Calculated properties

When an In atom (bonded to 6 O; 3.40 Å from the defect) at an O vacancy holding two H (charge +2; as one H on metal and a hydroxyl; the missing O was bonded to 3 Ga; nearest metals Ga at 1.6 Å, Ga at 2.1 Å, Ga at 2.7 Å, Ga at 2.9 Å and In at 3.4 Å) in amorphous InGaZnO4 cooled from the melt at 3 K/ps is calculated with LAK on r²SCAN geometries (remark: such values missed their lab check, which had only other elements; a learned potential made the glass; includes a lasting rearrangement of the glass), the quadrupole coupling constant C_Q of ¹¹⁵In is -162 MHz.